Crystal & Case & Theory & Remark & Initial-state O 1s core-level binding energy shift relative to the O average in the defect-free film [eV] & Initial-state oxygen 1s core-electron binding energy minus that of the same atom without the defect [eV] \\
\hline
amorphous In-Ga oxide (In:Ga = 1:5) & O atom (bonded to 1 In and 2 Ga; 2.61 Å from the defect) at interstitial H (charge -1; as a hydroxyl; nearest metals Ga at 2.4 Å, In at 2.6 Å, Ga at 2.6 Å, Ga at 2.9 Å and In at 3.2 Å) & r²SCAN & not checked against measurements; a learned potential made the glass; metals trap two of the electrons, and in HSE06 such forms are almost never as stable as charge +1; includes a lasting rearrangement of the glass; without the cell's charged background, about 0.2 eV higher per unit of positive charge; with the core hole its sign may differ & 0.09 & 0.05 \\